{"formula": "BaSrAl4O8", "sg": "#162", "xc": "PBEsol", "mean electronic relative permittivity": 3.155, "long-wavelength refractive index (mean over directions)": 1.776, "birefringence (extraordinary less ordinary index)": -0.029}
{"formula": "zinc blende strontium oxide", "xc": "PBEsol", "mean electronic relative permittivity": 3.429, "long-wavelength refractive index (mean over directions)": 1.852, "birefringence (extraordinary less ordinary index)": 0.000, "experiment": "SrO (Fm-3m): electronic permittivity = 3.31 (square of refractive index), refractive index = 1.87 (average index)"}